Relaxed structures from a DFT study of aniline adsorbed on AlN(10-10), with one F on each top Al and one H on each top N

They can include metastable forms and reference structures, such as a clean host or a free molecule. Learned potentials proposed many of the starting structures, and made any amorphous part.

A slab (Al48C6F12H19N49), relaxed in r2SCAN+rVV10 with the first 60 atoms held:
134
Lattice="10.556 0 0 -4.6852 8.7729 0 0 0 33" pbc="T T F"
F 1.662 0.183 5
F 4.399 1.645 5
F 7.137 3.107 5
F -0.681 4.57 5
F 2.057 6.031 5
F 4.794 7.494 5
H 8.136 1.237 5.637
H 0.318 2.699 5.636
H 3.056 4.161 5.636
H 5.794 5.623 5.637
H -2.025 7.085 5.637
H 0.713 8.548 5.637
Al 1.38 0.71 6.552
N 8.307 0.917 6.597
Al 4.118 2.172 6.552
N 0.489 2.379 6.597
Al 6.856 3.635 6.552
N 3.227 3.841 6.597
Al -0.963 5.097 6.552
N 5.964 5.304 6.597
Al 1.775 6.559 6.552
N -1.854 6.766 6.597
Al 4.513 8.021 6.552
N 0.884 8.228 6.597
Al 6.636 0.751 7.45
Al -1.182 2.213 7.45
Al 1.556 3.675 7.45
Al 4.294 5.137 7.45
Al -3.524 6.599 7.45
Al -0.787 8.061 7.45
N 3.015 0.944 7.467
N 5.753 2.406 7.467
N -2.066 3.868 7.467
N 0.672 5.33 7.467
N 3.41 6.792 7.467
N -4.408 8.254 7.467
N 6.924 0.213 9.236
N -0.894 1.675 9.236
N 1.843 3.137 9.236
N 4.581 4.599 9.236
N -3.237 6.062 9.236
N -0.499 7.524 9.236
Al 0 0 9.25
Al 2.738 1.462 9.25
Al 5.476 2.924 9.25
Al -2.342 4.386 9.25
Al 0.395 5.848 9.25
Al 3.133 7.311 9.25
Al 5.278 0.001 10.14
Al 8.015 1.463 10.14
Al 0.197 2.925 10.14
Al 2.935 4.387 10.14
Al 5.673 5.849 10.14
Al -2.146 7.311 10.14
N 1.646 0.213 10.15
N 4.383 1.675 10.15
N 7.121 3.137 10.151
N -0.697 4.6 10.151
N 2.041 6.062 10.15
N 4.779 7.524 10.15
Al 1.37 0.733 11.942
N 8.291 0.944 11.929
Al 4.105 2.193 11.944
N 0.475 2.406 11.931
Al 6.841 3.654 11.94
N 3.212 3.868 11.932
Al -0.975 5.117 11.939
N 5.949 5.328 11.926
Al 1.764 6.58 11.938
N -1.868 6.793 11.929
Al 4.501 8.044 11.938
N 0.869 8.256 11.93
Al 6.646 0.734 12.83
Al -1.171 2.191 12.829
Al 1.569 3.651 12.835
N 8.488 3.864 12.838
Al 4.306 5.117 12.828
N 0.674 5.327 12.835
Al 7.038 6.58 12.822
N 3.411 6.793 12.839
Al -0.779 8.048 12.827
N 6.145 8.255 12.838
N 3.012 0.949 12.854
N 5.75 2.407 12.85
Al -0.001 0.016 14.627
N 6.927 0.22 14.614
N -0.889 1.673 14.615
Al 5.462 2.939 14.64
N 1.847 3.133 14.63
Al 8.197 4.406 14.617
N 4.584 4.598 14.614
Al 0.381 5.876 14.612
N 7.308 6.053 14.599
Al 3.121 7.337 14.62
N -0.5 7.528 14.605
Al 2.725 1.47 14.657
N -0.687 4.581 15.448
N 1.659 0.17 15.483
Al 8.033 1.442 15.53
N 4.4 1.646 15.503
Al 0.199 2.919 15.517
N 7.138 3.111 15.488
Al 2.944 4.385 15.516
Al 5.682 5.832 15.524
N 2.048 6.045 15.457
Al -2.137 7.279 15.508
N 4.79 7.499 15.474
Al 0.605 8.748 15.527
H 6.974 3.434 16.448
H -0.857 4.901 16.408
H 1.877 6.362 16.418
H 4.627 7.821 16.434
H 1.461 0.331 16.496
H 4.232 1.917 16.482
F -1.845 6.659 17.029
F 8.335 0.927 17.09
F 0.38 2.526 17.126
F 3.23 3.99 17.105
F 5.965 5.347 17.095
F 0.92 8.18 17.059
N 1.069 0.002 18.426
H 2.305 2.341 18.36
H 0.418 0.773 18.512
C 2.894 1.555 18.811
H -4.013 7.915 18.779
C 2.344 0.281 18.965
H 4.583 2.821 19.142
C 4.183 1.82 19.264
C -1.589 8.057 19.587
H -2.006 7.063 19.698
C 4.935 0.824 19.874
C -0.306 8.332 20.035
H 5.941 1.027 20.218
H 0.268 7.546 20.511

A slab (Al48C6F12H19N49), relaxed in r2SCAN+rVV10 with the first 60 atoms held:
134
Lattice="10.556 0 0 -4.6852 8.7729 0 0 0 33" pbc="T T F"
F 1.662 0.183 5
F 4.399 1.645 5
F 7.137 3.107 5
F -0.681 4.57 5
F 2.057 6.031 5
F 4.794 7.494 5
H 8.136 1.237 5.637
H 0.318 2.699 5.636
H 3.056 4.161 5.636
H 5.794 5.623 5.637
H -2.025 7.085 5.637
H 0.713 8.548 5.637
Al 1.38 0.71 6.552
N 8.307 0.917 6.597
Al 4.118 2.172 6.552
N 0.489 2.379 6.597
Al 6.856 3.635 6.552
N 3.227 3.841 6.597
Al -0.963 5.097 6.552
N 5.964 5.304 6.597
Al 1.775 6.559 6.552
N -1.854 6.766 6.597
Al 4.513 8.021 6.552
N 0.884 8.228 6.597
Al 6.636 0.751 7.45
Al -1.182 2.213 7.45
Al 1.556 3.675 7.45
Al 4.294 5.137 7.45
Al -3.524 6.599 7.45
Al -0.787 8.061 7.45
N 3.015 0.944 7.467
N 5.753 2.406 7.467
N -2.066 3.868 7.467
N 0.672 5.33 7.467
N 3.41 6.792 7.467
N -4.408 8.254 7.467
N 6.924 0.213 9.236
N -0.894 1.675 9.236
N 1.843 3.137 9.236
N 4.581 4.599 9.236
N -3.237 6.062 9.236
N -0.499 7.524 9.236
Al 0 0 9.25
Al 2.738 1.462 9.25
Al 5.476 2.924 9.25
Al -2.342 4.386 9.25
Al 0.395 5.848 9.25
Al 3.133 7.311 9.25
Al 5.278 0.001 10.14
Al 8.015 1.463 10.14
Al 0.197 2.925 10.14
Al 2.935 4.387 10.14
Al 5.673 5.849 10.14
Al -2.146 7.311 10.14
N 1.646 0.213 10.15
N 4.383 1.675 10.15
N 7.121 3.137 10.151
N -0.697 4.6 10.151
N 2.041 6.062 10.15
N 4.779 7.524 10.15
Al 1.369 0.731 11.938
N 8.293 0.944 11.929
Al 4.106 2.195 11.938
N 0.474 2.407 11.93
Al 6.846 3.657 11.943
N 3.211 3.868 11.929
Al -0.976 5.118 11.945
N 5.951 5.33 11.931
Al 1.761 6.578 11.939
N -1.868 6.792 11.932
Al 4.501 8.041 11.938
N 0.868 8.252 11.926
Al 6.643 0.732 12.822
N 3.016 0.944 12.84
Al -1.174 2.199 12.827
N 5.75 2.406 12.838
Al 1.566 3.658 12.83
Al 4.305 5.115 12.829
Al -3.511 6.575 12.835
N 3.408 6.788 12.837
Al -0.774 8.041 12.828
N -4.406 8.251 12.835
N -2.069 3.873 12.855
N 0.67 5.331 12.85
Al -0.014 0.027 14.612
N 6.913 0.205 14.599
Al 2.726 1.488 14.62
N -0.894 1.679 14.605
Al 5.474 2.94 14.627
N 1.847 3.144 14.614
N 4.586 4.597 14.615
Al 0.382 5.863 14.64
N -3.233 6.057 14.629
Al 3.117 7.33 14.617
N -0.497 7.522 14.614
Al 8.201 4.394 14.657
N 4.788 7.505 15.448
N 1.654 0.195 15.458
Al 8.024 1.43 15.508
N 4.395 1.65 15.474
Al 0.21 2.899 15.528
N 7.135 3.094 15.483
Al 2.952 4.366 15.53
N -0.68 4.57 15.502
Al 5.674 5.843 15.517
N 2.058 6.035 15.488
Al -2.136 7.309 15.517
Al 0.602 8.756 15.524
H 1.482 0.513 16.419
H 4.233 1.972 16.434
H 1.894 6.358 16.448
H 4.618 7.825 16.408
H 6.935 3.255 16.495
H -0.848 4.841 16.481
F 8.316 0.809 17.028
F 0.525 2.332 17.06
F 3.254 3.851 17.09
F 5.856 5.449 17.126
F -1.85 6.907 17.105
F 0.884 8.27 17.095
N 6.529 2.92 18.423
H -2.773 5.25 18.354
H 5.882 3.695 18.505
H 6.124 2.064 18.777
C -2.192 4.46 18.81
C 7.804 3.191 18.966
H -0.494 5.713 19.145
C -0.903 4.715 19.267
C 8.545 2.19 19.594
H 8.12 1.199 19.706
C -0.161 3.715 19.884
C -0.727 2.456 20.047
H 0.845 3.912 20.231
H -0.162 1.666 20.526

A slab (Al48C6F12H19N49), relaxed in r2SCAN+rVV10 with the first 60 atoms held:
134
Lattice="10.556 0 0 -4.6852 8.7729 0 0 0 33" pbc="T T F"
F 1.662 0.183 5
F 4.399 1.645 5
F 7.137 3.107 5
F -0.681 4.57 5
F 2.057 6.031 5
F 4.794 7.494 5
H 8.136 1.237 5.637
H 0.318 2.699 5.636
H 3.056 4.161 5.636
H 5.794 5.623 5.637
H -2.025 7.085 5.637
H 0.713 8.548 5.637
Al 1.38 0.71 6.552
N 8.307 0.917 6.597
Al 4.118 2.172 6.552
N 0.489 2.379 6.597
Al 6.856 3.635 6.552
N 3.227 3.841 6.597
Al -0.963 5.097 6.552
N 5.964 5.304 6.597
Al 1.775 6.559 6.552
N -1.854 6.766 6.597
Al 4.513 8.021 6.552
N 0.884 8.228 6.597
Al 6.636 0.751 7.45
Al -1.182 2.213 7.45
Al 1.556 3.675 7.45
Al 4.294 5.137 7.45
Al -3.524 6.599 7.45
Al -0.787 8.061 7.45
N 3.015 0.944 7.467
N 5.753 2.406 7.467
N -2.066 3.868 7.467
N 0.672 5.33 7.467
N 3.41 6.792 7.467
N -4.408 8.254 7.467
N 6.924 0.213 9.236
N -0.894 1.675 9.236
N 1.843 3.137 9.236
N 4.581 4.599 9.236
N -3.237 6.062 9.236
N -0.499 7.524 9.236
Al 0 0 9.25
Al 2.738 1.462 9.25
Al 5.476 2.924 9.25
Al -2.342 4.386 9.25
Al 0.395 5.848 9.25
Al 3.133 7.311 9.25
Al 5.278 0.001 10.14
Al 8.015 1.463 10.14
Al 0.197 2.925 10.14
Al 2.935 4.387 10.14
Al 5.673 5.849 10.14
Al -2.146 7.311 10.14
N 1.646 0.213 10.15
N 4.383 1.675 10.15
N 7.121 3.137 10.151
N -0.697 4.6 10.151
N 2.041 6.062 10.15
N 4.779 7.524 10.15
Al 1.367 0.73 11.939
N 8.294 0.944 11.929
Al 4.106 2.193 11.938
N 0.473 2.405 11.929
Al 6.846 3.657 11.939
N 3.212 3.868 11.929
Al -0.974 5.119 11.942
N 5.952 5.332 11.929
Al 1.763 6.58 11.94
N -1.869 6.792 11.931
Al 4.502 8.043 11.94
N 0.869 8.254 11.93
Al 6.65 0.729 12.828
N 3.014 0.94 12.837
Al -1.172 2.193 12.831
N 5.756 2.405 12.836
Al 1.563 3.657 12.826
N -2.065 3.869 12.847
Al 4.304 5.121 12.825
N 0.67 5.333 12.847
Al -3.514 6.58 12.833
N 3.409 6.794 12.84
Al -0.775 8.039 12.831
N -4.409 8.255 12.847
Al 10.543 0.02 14.634
N 6.927 0.208 14.615
Al 2.721 1.485 14.617
N 9.656 1.674 14.614
Al 5.465 2.951 14.615
N 1.835 3.136 14.606
Al -2.351 4.407 14.634
N 4.586 4.604 14.605
Al 0.39 5.863 14.64
N -3.234 6.062 14.619
Al 3.124 7.322 14.629
N -0.494 7.52 14.62
N 4.392 1.659 15.446
Al 5.281 0.001 15.505
N 1.663 0.187 15.479
Al 8.023 1.444 15.527
Al 0.208 2.9 15.53
N 7.131 3.112 15.478
Al 2.951 4.357 15.516
N -0.682 4.569 15.492
Al 5.681 5.831 15.527
N 2.061 6.025 15.478
Al -2.132 7.293 15.53
N 4.793 7.497 15.477
H 1.493 0.519 16.435
H 4.222 1.975 16.407
H 6.955 3.427 16.438
H 4.576 7.756 16.447
H -0.831 4.884 16.458
H 1.967 6.311 16.462
F 3.272 3.747 17.029
F 8.273 0.959 17.103
F 0.475 2.324 17.068
F 5.966 5.322 17.088
F -1.844 6.785 17.093
F 0.827 8.406 17.114
H 2.514 7.911 18.299
H 0.454 6.589 18.35
N 3.084 7.079 18.39
C 1.043 5.823 18.842
H 3.96 7.303 18.841
C 2.424 5.995 18.999
H -0.653 4.583 19.242
C 0.42 4.694 19.361
C 3.151 5.034 19.702
H 4.224 5.155 19.814
C 1.149 3.73 20.044
C 2.516 3.915 20.218
H 0.659 2.848 20.438
H 3.099 3.176 20.755

A slab (Al48C6F12H19N49), relaxed in r2SCAN+rVV10 with the first 60 atoms held:
134
Lattice="10.556 0 0 -4.6852 8.7729 0 0 0 33" pbc="T T F"
F 1.662 0.183 5
F 4.399 1.645 5
F 7.137 3.107 5
F -0.681 4.57 5
F 2.057 6.031 5
F 4.794 7.494 5
H 8.136 1.237 5.637
H 0.318 2.699 5.636
H 3.056 4.161 5.636
H 5.794 5.623 5.637
H -2.025 7.085 5.637
H 0.713 8.548 5.637
Al 1.38 0.71 6.552
N 8.307 0.917 6.597
Al 4.118 2.172 6.552
N 0.489 2.379 6.597
Al 6.856 3.635 6.552
N 3.227 3.841 6.597
Al -0.963 5.097 6.552
N 5.964 5.304 6.597
Al 1.775 6.559 6.552
N -1.854 6.766 6.597
Al 4.513 8.021 6.552
N 0.884 8.228 6.597
Al 6.636 0.751 7.45
Al -1.182 2.213 7.45
Al 1.556 3.675 7.45
Al 4.294 5.137 7.45
Al -3.524 6.599 7.45
Al -0.787 8.061 7.45
N 3.015 0.944 7.467
N 5.753 2.406 7.467
N -2.066 3.868 7.467
N 0.672 5.33 7.467
N 3.41 6.792 7.467
N -4.408 8.254 7.467
N 6.924 0.213 9.236
N -0.894 1.675 9.236
N 1.843 3.137 9.236
N 4.581 4.599 9.236
N -3.237 6.062 9.236
N -0.499 7.524 9.236
Al 0 0 9.25
Al 2.738 1.462 9.25
Al 5.476 2.924 9.25
Al -2.342 4.386 9.25
Al 0.395 5.848 9.25
Al 3.133 7.311 9.25
Al 5.278 0.001 10.14
Al 8.015 1.463 10.14
Al 0.197 2.925 10.14
Al 2.935 4.387 10.14
Al 5.673 5.849 10.14
Al -2.146 7.311 10.14
N 1.646 0.213 10.15
N 4.383 1.675 10.15
N 7.121 3.137 10.151
N -0.697 4.6 10.151
N 2.041 6.062 10.15
N 4.779 7.524 10.15
Al 1.367 0.731 11.943
N 8.293 0.943 11.931
Al 4.106 2.194 11.938
N 0.475 2.406 11.93
Al 6.844 3.655 11.938
N 3.213 3.869 11.928
Al -0.973 5.118 11.939
N 5.949 5.331 11.93
Al 1.766 6.582 11.939
N -1.869 6.793 11.93
Al 4.503 8.043 11.944
N 0.871 8.255 11.928
Al 6.648 0.729 12.83
N 3.015 0.946 12.84
Al -1.168 2.189 12.832
N 5.752 2.404 12.84
Al 1.568 3.655 12.827
N -2.065 3.865 12.836
Al 4.302 5.119 12.827
N 0.676 5.33 12.838
Al 7.038 6.584 12.829
N 3.41 6.794 12.849
Al -0.776 8.046 12.824
N -4.41 8.258 12.854
N 6.924 0.209 14.616
Al 2.721 1.475 14.629
N -0.889 1.672 14.621
Al 5.463 2.945 14.62
N 1.844 3.135 14.611
Al 8.198 4.409 14.614
N 4.573 4.597 14.609
Al 0.388 5.874 14.617
N 7.314 6.061 14.611
Al 3.129 7.329 14.639
N -0.492 7.527 14.604
Al 0 0.017 14.656
N -0.691 4.587 15.448
N 1.669 0.186 15.49
Al 8.025 1.446 15.521
N 4.397 1.653 15.475
Al 0.203 2.922 15.514
N 7.135 3.11 15.462
Al 2.942 4.362 15.529
Al 5.681 5.82 15.523
N 2.053 6.034 15.488
Al -2.13 7.294 15.508
N 4.795 7.489 15.502
Al 0.601 8.757 15.523
H 4.224 1.969 16.435
H 6.963 3.432 16.421
H -0.85 4.887 16.416
H 1.88 6.351 16.448
H 1.614 0.452 16.504
H 4.649 7.795 16.475
F 5.969 5.194 17.046
F 8.266 0.946 17.085
F 0.448 2.586 17.119
F 3.226 3.844 17.091
F -1.821 6.744 17.059
F 0.826 8.249 17.096
N 1.976 0.547 18.431
H 6.822 6.883 18.398
H -1.985 8.63 18.586
H 2.271 1.466 18.731
C 6.164 7.621 18.837
C 0.727 0.168 18.973
H 4.588 6.217 19.174
C 4.901 7.249 19.288
C -0.109 1.101 19.585
H 0.22 2.128 19.686
C 4.064 8.183 19.887
C 9.193 0.719 20.037
H 3.079 7.896 20.233
H 8.552 1.458 20.504
